Compound & System & Method & Remark & Result \\
\hline
α-cristobalite SiO$_{2}$(101) with a single-silanol density of 4.9 nm⁻² & band of the Si-O stretch of OH bonded to Hf and Si (one mode per cell) at the reacting site before the step Hf-O-H* + SiMe3(NMe2) → Hf-O-SiMe3* + HNMe2 (earlier: HfCl4 binds at O-H and loses Cl as HCl, then H2O replaces the grafted group's Cl with OH, releasing HCl (three times)), in-plane cell area of 1.6 nm² & r²SCAN+rVV10 & - & average bond length for the stretching mode 1.668 angstrom; longitudinal Cartesian force constant between the bonded atoms 19.9 eV/Å² \\
amorphous Ga-Zn oxide (Ga:Zn = 1:1) & interstitial H (charge 0; as H on metal; nearest metals Zn at 1.7 Å, Zn at 1.8 Å, Ga at 3.2 Å, Ga at 3.3 Å and Ga at 3.3 Å) & DFT-HSE06 & not checked against measurements; a learned potential made the glass; the structure isn't a minimum in HSE06 & ½[ε(q+1/q) − ε(q/q−1)], positive if this form is never stable, counting only the hydride at -1 2.17 eV \\
surface reaction HCOOH* → CHOH* + O* on the (111) face of iridium at an initial methylcyclopentadienyl (MeCp) coverage of 1.9 nm⁻² & in-plane cell area 1.61 nm² & RPBE//rev-vdW-DF2 & - & reverse activation barrier from the separately adsorbed products 0.56 eV \\
an O dangling bond (backed by one Al) with added H near the interface of amorphous Al2O3 on monolayer WSe2 & 1.0 Å into the amorphous Al2O3 from interface 2 & r²SCAN+rVV10 & one site in one model; a lower structure may be missing; not checked against measurements & binding energy of H relative to a free H atom (positive if bound), charge state 0 before and after binding 5.17 eV \\
cubic GaAs & vanadium replacing gallium, lowest-energy configuration for each charge state & DFT-HSE06 & a charge isn't stable at this strain & ε(0/-1) − E$_{VBM}$ at ΔV/V = +1.5% (hydrostatic) 1.185 eV; defect level (0/-1) above E$_{v}$ with +2% biaxial strain in the (001) plane, in the energetically preferred orientation 0.993 eV \\
hydroxylated m-HfO$_{2}$($\bar{1}$11) with 2.3 terminal and 2.3 bridging OH groups per nm² & loss peak (mostly the O-H stretch of OH bonded to Hf) in the infrared difference spectrum (after less before, reacting groups only, field normal to the surface, 20 cm-1 line width) of the step O-H* + O-MoO2Cl* → (O)2MoO2* + HCl (earlier: MoO2Cl2 binds at O-H and loses Cl as HCl), in-plane cell area of 1.3 nm² & r²SCAN+rVV10 & not checked against measurements; other bonds also changed, which the equation doesn't show; the product may have lower forms & I$_{IR}$ lost per cell (one line of equal height) 9.7 km/mol \\
bare Al(111) & band of the skeletal bend at CH bonded to two C (mixed with the skeletal bend at CH bonded to Al and two C; the lower in wavenumber of 2 such; one mode per cell) at the reacting site after the step RuCp2 → Ru(C5H5)* + C5H5*, 1.1 nm² cell & DFT-PBEsol & such values missed their lab check in r2SCAN+rVV10; the product may have lower forms & harm. freq. 569 cm^-1 \\
amorphous In-Ga-Zn oxide (In:Ga:Zn = 10:1:1) & O atom (bonded to 3 In and 1 Zn; 3.96 Å from the defect) at interstitial H (charge -1; as a hydroxyl; nearest metals Ga at 2.7 Å, Zn at 2.7 Å, In at 2.8 Å, In at 3.0 Å and In at 3.2 Å) & DFT-r2SCAN & such values missed their lab check; a learned potential made the glass; it may ionize in a larger cell; metals trap two of the electrons, and in HSE06 such forms are almost never as stable as charge +1; includes a lasting rearrangement of the glass & ¹⁷O C_Q -1.33 MHz; electric field gradient asymmetry parameter 0.75 \\